{"formula": "CoFe2V3O8", "sg": "#166", "xc": "DFT-r2SCAN", "volume per atom [Å³/atom]": 10.4}
{"formula": "Cr2ReOsB2", "sg": "Fmm2", "xc": "DFT-r2SCAN", "elastic shear modulus [GPa]": 157, "Young modulus [GPa]": 397}
{"formula": "Nb4I13Br3", "sg": "#1", "xc": "r²SCAN+rVV10", "volumetric mass density [g/cm^3]": 5.34, "energy above the convex hull of competing phases [meV/atom]": 5, "cohesive energy of the solid [eV per atom]": 3.19}
{"formula": "strontium hexafluorosilicate", "sg": "#166", "xc": "DFT-HSE06", "volume per atom [Å³/atom]": 11.9}
{"formula": "Ra4BaO5", "sg": "P63/mmc", "xc": "DFT-r2SCAN", "magnetic moment per atom [μ_B/atom]": 0.00}
{"formula": "TaMo2Si6", "sg": "I4/mmm", "xc": "DFT-r2SCAN", "volumetric mass density [g/cm^3]": 7.28, "energy above the convex hull of competing phases [meV/atom]": 33, "cohesive energy of the solid [eV per atom]": 5.68, "Fermi-level density of states [per eV per atom]": 0.18}
{"formula": "copper(II) nitrate", "sg": "#64", "xc": "r²SCAN+rVV10", "volumetric mass density [g/cm^3]": 2.20, "energy above the convex hull of competing phases [meV/atom]": 56, "cohesive energy of the solid [eV per atom]": 3.78}
{"formula": "lead carbonate", "sg": "#59", "xc": "DFT-HSE06", "calculated Eg [eV]": 4.87, "experimental value": "PbCO3 (Pnma): band gap 4.4 eV"}
{"formula": "CsRbCr2Cl6", "sg": "#4", "xc": "r²SCAN+rVV10", "maximum local magnetic moment [μ_B]": 3.39, "magnetization [T]": 0.00, "energetic preference for ferromagnetism over the lowest-lying alternative ordering [meV per magnetic atom]": -6}
{"formula": "ScTiRh2Ge2", "sg": "#62", "xc": "DFT-r2SCAN", "magnetic moment per atom [μ_B/atom]": 0.00}
{"formula": "chalcopyrite MgSiP2", "sg": "I-42d", "xc": "DD-r²SCANH", "calculated Eg [eV]": 2.23, "experimental value": "band gap 2.03 eV (chalcopyrite, 298 K, pseudodirect, E perpendicular to c, photoconductivity)"}
{"formula": "TlBiF4", "sg": "#123", "xc": "DFT-HSE06", "calculated direct gap Eg^dir [eV]": 5.05}
{"formula": "NiTcO3", "sg": "#148", "xc": "r²SCAN+U", "formation enthalpy [eV per atom]": -1.53}
{"formula": "KBiO2", "sg": "#43", "xc": "r²SCAN+rVV10", "volumetric mass density [g/cm^3]": 6.39, "energy above the convex hull of competing phases [meV/atom]": 40, "cohesive energy of the solid [eV per atom]": 3.77}
{"formula": "ZnPtF6", "sg": "R-3", "xc": "DFT-PBE", "volumetric mass density [g/cm^3]": 5.83, "energy above the convex hull of competing phases [meV/atom]": -77, "cohesive energy of the solid [eV per atom]": 3.42, "experimental value": "density 6.31 g/cm³ (LiSbF6 type, powder)"}
{"formula": "Na2PtBi", "sg": "F-43m", "xc": "DFT-r2SCAN", "formation enthalpy [eV per atom]": -0.32}
{"formula": "CaMnTc2O6", "sg": "#26", "xc": "r²SCAN+U", "volume per atom [Å³/atom]": 11.2}
{"formula": "Au2I5Br", "sg": "P1", "xc": "r²SCAN+rVV10", "formation enthalpy [eV per atom]": -0.05}
{"formula": "RbMn4SbTe3", "sg": "#63", "xc": "r²SCAN+rVV10", "calculated Eg [eV]": 1.25}
{"formula": "KFeZnP2", "sg": "#66", "xc": "DFT-r2SCAN", "maximum local magnetic moment [μ_B]": 2.87, "magnetization [T]": 0.00, "energetic preference for ferromagnetism over the lowest-lying alternative ordering [meV per magnetic atom]": -396}
{"formula": "bismuth oxyfluoride", "sg": "#62", "xc": "DFT-r2SCAN", "volumetric mass density [g/cm^3]": 9.27, "energy above the convex hull of competing phases [meV/atom]": 13, "cohesive energy of the solid [eV per atom]": 3.93, "experimental value": "BiOF (zavaritskite, P4/nmm): density 9 g/cm³ (synthetic)"}
{"formula": "NaCuNb2S4", "sg": "#187", "xc": "DFT-r2SCAN", "volumetric mass density [g/cm^3]": 4.84, "energy above the convex hull of competing phases [meV/atom]": 47, "cohesive energy of the solid [eV per atom]": 4.89, "Fermi-level density of states [per eV per atom]": 0.05}
{"formula": "TlBa2NiO5", "sg": "#74", "xc": "r²SCAN+U", "formation enthalpy [eV per atom]": -1.85}
{"formula": "Sr3Lu2O5Cl2", "sg": "#139", "xc": "DFT-r2SCAN", "electronic dielectric permittivity εel (r2SCAN meta-GGA)": 3.52}